{"formula": "the bcc W(110) / 3.5 F atoms per nm² / bcc W(110) junction", "case": "listed from the bottom up, close-packed rows parallel", "xc": "PBEsol", "remark": "the same calculation in r2SCAN missed its lab check; an idealized interface; the parted faces rebuild", "smallest work of separation among the possible fracture planes [J m-2]": 4.80}
{"formula": "gas-phase reaction Cl2 → 2 Cl", "xc": "RPBE//PBE0-D3(BJ)", "remark": "not checked against measurements", "reaction enthalpy at 298 K [kJ mol⁻¹]": 241.7}
{"formula": "SiF₂I(a) → SiFI(a) + F(a) on the (110) face of CsCl-prototype RuSi terminated by both Ru and Si", "xc": "r2SCAN+rVV10//rev-vdW-DF2", "remark": "not checked against measurements", "surface reaction energy ΔE, each adsorbate in its own cell [eV]": 1.19}
{"formula": "(001) face of silicon (2×1 structure, rest of the surface covered with H)", "case": "band of the twist of SiH2 bonded to two Si (one mode per cell) at the reacting site before the step Cl* + H* → HCl(g) (with one atom from each of two neighbouring top atoms that aren't dimerised (SiH-Cl and SiH-H); each site atom also has an outer H), 2.4 nm² cell", "xc": "PBEsol", "harmonic vibrational wavenumber ν̃ [1/cm]": 577}